Simulation summary

Crystal & Symmetry & Case & Method & Result \\
\hline
trigonal ZrPt$_{2}$S$_{2}$Te$_{4}$ & #156 & at a pressure of 1.5 GPa & r2SCAN+rVV10 & min. optical phonon freq. at Γ (imag. as negative) 30.18 cm^-1 \\
K2YO6Br & Fm-3m & on the lattice of K2YO6I & r2SCAN+D3(BJ)-ATM & min. optical phonon freq. at Γ (imag. as negative) 137.2 cm^-1; birefringence (n$_{e}$ − n$_{o}$) 0.000 \\
monoclinic MgZnHg$_{4}$Se$_{4}$Te$_{2}$ & #8 & at a pressure of 4 GPa & r2SCAN & min. optical phonon freq. at Γ (imag. as negative) 11.68 cm^-1 \\
trigonal TaNbS$_{2}$Se$_{2}$ & #156 & - & r2SCAN+D3(BJ) & min. optical phonon freq. at Γ (imag. as negative) 19.74 cm^-1 \\